Task: estimate the PBEsol result for the (100) face of URh2Ge2 (space group P4/nmm, #129) (6.2 Å film) (remark: not the ground state).
Answer: average nearest-neighbor distance 2.495 Å, slab thickness between the outermost nuclei 4.661 Å and shortest interatomic distance d_min 2.365 Å

Task: estimate the PBEsol result for a (110) film of Fe4PtNi (about 8 Å thick (on the ordered crystal's own axes), with Co for the outermost Fe).
Answer: average nearest-neighbor distance 2.428 Å, distance between the outermost atomic planes 6.322 Å and nearest-neighbour distance from a substitution site to the rest of the slab 2.379 Å

Task: estimate the HSE06 result for the (100) surface of Li4OBr2 (space group I4/mmm) (7.8 Å film).
Answer: average nearest-neighbor distance 2.096 Å, slab thickness between the outermost nuclei 6.187 Å and shortest interatomic distance d_min 1.827 Å

Task: estimate the r2SCAN result for the (10-10) face of ordered InP0.5Sb0.5 (space group P-3m1, #164) (3.4 Å film).
Answer: average nearest-neighbor distance 2.794 Å, slab thickness between the outermost nuclei 4.622 Å and shortest interatomic distance d_min 2.520 Å

Q: What does r2SCAN give for the (110) face of Pd2In (space group C2/m, #12) (11.1 Å film)?
A: The average nearest-neighbor distance is 2.709 Å, the slab thickness between the outermost nuclei is 9.900 Å and the shortest interatomic distance d_min is 2.624 Å.

Q: What does PBEsol give for the (11-20) face of InGaPSb (space group P3m1, #156) (6.3 Å film)?
A: The average nearest-neighbor distance is 2.490 Å, the slab thickness between the outermost nuclei is 5.122 Å and the shortest interatomic distance d_min is 2.343 Å.

Task: estimate the r2SCAN result for the (10-10) surface of Y3IrAg2 (space group P-3m1) (8.6 Å film).
Answer: average nearest-neighbor distance 2.916 Å, slab thickness between the outermost nuclei 7.065 Å and shortest interatomic distance d_min 2.823 Å

Task: estimate the r2SCAN result for the (110) face of TaCo4Al5 (space group P4/mmm, #123) (8.0 Å film).
Answer: average nearest-neighbor distance 2.437 Å, slab thickness between the outermost nuclei 6.183 Å and shortest interatomic distance d_min 2.368 Å